According to PBEsol, monoclinic Lu4S4TeSe (C2/m) has a formation energy from the elements of -1.88 eV atom⁻¹.
According to r2SCAN, orthorhombic MgZn3STeSe2 (Pmm2) has a formation energy from the elements of -0.91 eV atom⁻¹.
At the rVV10 level, monoclinic SbPTeSe2 (Cm) shows a formation energy from the elements of -0.04 eV atom⁻¹.
According to PET-OMat-S (machine-learned potential), rhombohedral NiAu2In4 (R-3m) has a formation energy from the elements of -0.18 eV atom⁻¹.
At the r2SCAN level, tetragonal LiAgB2Se4 (I-4) shows a formation energy from the elements of -0.40 eV atom⁻¹.
According to SCAN, tetragonal Hf3TiC2N2 (P4mm) has a formation energy from the elements of -1.55 eV atom⁻¹.
At the HSE06 level, IrNi (Pm-3m) (remark: doubtful: a missing or small moment may come from starting with too little spin, or none) shows a formation energy from the elements of 0.23 eV atom⁻¹.
At the HSE06 level, monoclinic MgPb2SnTe2S2 (P2/m) shows a formation energy from the elements of -0.53 eV atom⁻¹.
Measurements on CdGeP2 (I-42d) find a formation enthalpy of -97.2 kJ/mol. At the HSE06 level, chalcopyrite CdGeP2 (I-42d) shows a formation energy from the elements of -0.17 eV atom⁻¹.
According to MS1, trigonal HfMoC (P31m) (remark: doubtful: it includes the strain energy of another functional's geometry) has a formation energy from the elements of -0.41 eV atom⁻¹.
According to HSE06, hexagonal Ti2AuAgAl2 (P-6m2) (remark: doubtful: it includes the strain energy of another functional's geometry) has a formation energy from the elements of -0.32 eV atom⁻¹.
According to MACE-MPA-0 (machine-learned potential), tetragonal ZrTiSi (I4/mmm) has a formation energy from the elements of -0.79 eV atom⁻¹.